DFT results

formula, space group, case, lab value, theory, remark, result
cubic IrSn2 (110), "Fm-3m, no. 225", 6.7 Å slab, -, DFT-PBEsol, -, workfunction 4.56 eV
CsCl-type CoFe, -, "tin-on-iron substitution, 1/16 substitution", -, DFT-PBEsol, -, lattice parameter a 2.818 Å; average of the 8 shortest interatomic distances from the doping site 2.528 Å; ΔV_atom/V_atom 2.103 %
SnGe2Te3, Cm, "(010) surface, 8.6 Å film", -, DFT-PBE, -, VBM depth below vacuum 4.71 eV
trigonal Mn2ZnTe3, "P-3m1, no. 164", "neutral zinc-site vacancy, 24-atom host supercell, chemical potentials taken from the elemental phases", -, SevenNet-l3i5 (machine-learned potential), -, ΔEf -0.20 eV
InGa3Se3S, P3m1, "As substituting for Se (site 1 of 3), 1 in 12", -, PBE+D3(BJ), -, lattice parameter a 3.816 Å; lattice parameter c 15.57 Å; average of the 3 shortest interatomic distances from the doping site 2.427 Å; ΔV_atom/V_atom -1.114 %
monoclinic TiPtSi2, "Pm, no. 6", "gold-on-platinum substitution (site 2 of 4), 1/8 substitution", -, DFT-PBEsol, -, mean density of states in a window of roughly ±0.4 eV centred on EF 0.586 states/eV per atom
tetragonal ordered Hf0.25Zr0.75O2, "I-42m, no. 121", "yttrium-on-zirconium substitution (site 1 of 2), 1/12 substitution", -, DFT-r2SCAN, -, total magnetic moment per cell 1 μB; largest single-site spin moment (m_max) 0.060 μB
matlockite-type BaFBr, "P4/nmm, no. 129", "neutral bromine interstitial, 24-site supercell", -, DFT (LDA), doubtful, total magnetic moment per cell 0.331 μB; largest single-site spin moment (m_max) 0.098 μB
hexagonal molybdenum mononitride (MoN), "P6_3/mmc, no. 194", "(11-20) surface, 5.7 Å slab", MoN (phase not stated): work function = 5.33 eV (capacitor top electrode material), DFT-PBEsol, -, workfunction 4.24 eV
cubic cobalt (Co), "Fm-3m, no. 225", "(110) surface, 4.9 Å slab", -, DFT-PBEsol, -, total magnetic moment per atom 1.75 μ_B/atom
cubic Cu3PtAl12, "Im-3m, no. 229", -, -, EAM (force field), -, mean atomic volume 15.5 Å^3/atom
melonite (nickel ditelluride), -, "(11-20) surface, 7.7 Å slab", -, DFT-PBE, -, surface energy 0.53 J/m^2